First-principles data

Task: estimate the r²SCAN result for a Zn atom (bonded to 4 O; 3.91 Å from the defect) at an O vacancy holding one H (charge +1; as H on metal; the missing O was bonded to 4 Zn; nearest metals Zn at 1.6 Å, Zn at 2.0 Å, Zn at 2.1 Å, Zn at 2.9 Å and Zn at 3.5 Å) in amorphous oxide of Ga and Zn in the atomic ratio 1:5 (remark: such values missed their lab check; a learned potential made the glass; the sign means little, as η is near 1).
Answer: ⁶⁷Zn quadrupolar coupling constant C_Q -20.3 MHz and asymmetry parameter η of the electric field gradient tensor 0.95

Q: What does HSE06 on r2SCAN geometries give for a Zn atom (bonded to 4 O; 3.80 Å from the defect) at interstitial H (charge -1; as H on metal; nearest metals Zn at 1.6 Å, In at 1.9 Å, Zn at 2.4 Å, Zn at 2.5 Å and Ga at 2.9 Å) in amorphous In-Ga-Zn oxide (In:Ga:Zn = 2:1:3) (remark: such values missed their lab check; a learned potential made the glass; usually not the lowest form at this charge)?
A: The ⁶⁷Zn quadrupolar coupling constant C_Q is -19.8 MHz.

Q: What does r²SCAN give for a Zn atom (bonded to 4 O; 2.11 Å from the defect) at an O vacancy (charge 0; the missing O was bonded to 2 In and 2 Zn; nearest metals Zn at 2.1 Å, Zn at 2.2 Å, In at 2.3 Å, In at 2.6 Å and Zn at 3.3 Å) in amorphous oxide of In and Zn in the atomic ratio 1:2 (remark: such values missed their lab check; a learned potential made the glass; the sign means little, as η is near 1)?
A: The ⁶⁷Zn quadrupolar coupling constant C_Q is -23.7 MHz and the asymmetry parameter η of the electric field gradient tensor is 0.93.

Task: estimate the LAK on r2SCAN geometries result for a Zn atom (bonded to 4 O at 1.96 to 2.07 Å) in amorphous Ga-Zn oxide (Ga:Zn = 1:1) (defect-free, quenched sample 4) (remark: such values missed their lab check; a learned potential made the glass).
Answer: ⁶⁷Zn quadrupolar coupling constant C_Q 21.6 MHz